First-principles data

Crystal, Case, Method, Remark, Zr-91 spin-dipolar hyperfine constant A_dip (A∥ = A_iso + 2A_dip) [MHz]
monoclinic zirconium dioxide, "complex of zirconium-site silicon and zirconium-site germanium, charge -1, spin 1/2, about C1 symmetry, nucleus: Zr with 7 O at 2.05 to 2.27 Å, 3.64 Å from the atom with the most spin", HSE06 hybrid DFT, this charge is never the stable one; the isotropic part lacks core polarization, -1.17